Computed values

crystal	system	theory	result
Si(100)-p(2×2), bare, with buckled dimers	reaction SiH2I2 → SiH2I* + I* (dissociative adsorption), simulation cell of area 1.18 nm²	r2SCAN+rVV10	length of the new Si-Si bond in the product 2.33 Å; length of the newly formed I–Si bond in the product 2.49 Å
otherwise H-terminated 3C-SiC(001)-(2×1) surface	reaction SiCl2(g) → SiCl2* (addition to dangling bonds; the Si atom bridges the two sites) at the two atoms of one dimer (bare Si and bare Si), surface supercell of 1.52 nm²	r2SCAN+rVV10	Si–Si interatomic distance in the product geometry, shorter of the two new bonds 2.32 Å; maximum length of the two newly formed Si-Si bonds in the product state 2.32 Å